1. copper (Fm-3m), cleavage fracture on a (100) plane decorated with S_Cu substitutional defects, 3.92 S per nm² or 1 per 4 primitive cells of the plane, neutral cell, cut between atomic planes 1.79 Å apart: r2SCAN (remark: not checked against measurements) change in rigid work of separation per S atom relative to the pure crystal -1.37 eV, critical cleavage stress σ$_{c}$ for rigid separation 17.2 GPa, peak traction change Δσ$_{max}$/σ$_{max}$,0 relative to the pure crystal -26.8 %